Calculations on WReB₄ (P-6m2) with r2SCAN meta-GGA yield a density of 12.31 g/cm³, a cohesive energy of 7.11 eV atom⁻¹ and a DOS at the Fermi level of 0.26 per eV per atom.

Calculations on manganese monoboride (MnB) (Pm-3m) with DFT (PBE) yield a density of 6.76 g/cm³, an energy relative to competing phases of 468 meV/atom, a cohesive energy of 5.10 eV atom⁻¹ and a DOS at the Fermi level of 0.78 per eV per atom. Measurements on MnB (Pnma) find a density of 6.2 g/cm³ (288 K).

Calculations on Zr₅MnGa₃ (P6₃/mcm) with r2SCAN meta-GGA yield a density of 6.86 g/cm³, an energy relative to competing phases of 79 meV/atom, a cohesive energy of 4.93 eV atom⁻¹ and a DOS at the Fermi level of 0.74 per eV per atom.

Calculations on BaZrN₂ (P4/nmm) with r2SCAN meta-GGA yield a density of 5.83 g/cm³, an energy relative to competing phases of -136 meV/atom and a cohesive energy of 5.86 eV atom⁻¹.